First-principles data

* tetragonal BaCaOSb2Sr2 in I4mm: HLE16 electron effective mass m* 0.37 m0